Q: What does PBEsol give for substitutional Cl on the Cu site at the coincidence-site interface of Al-terminated θ-CuAl2(001) and N-terminated WC-structured TaN(0001) (interfacial solute density of one atom per 1.08 nm², 3:15 surface cells in coincidence at 15°, TaN side strained by 0.1% and -3.7%) (remark: not checked against measurements; an idealized interface, with no sites tried inside the TaN; the solute relaxes over 1 Å off that site)?
A: The segregation energy from its most stable form, off the lattice sites beside an empty Cu site, in bulk CuAl2 (negative if bound) (most stable site) is -2.64 eV.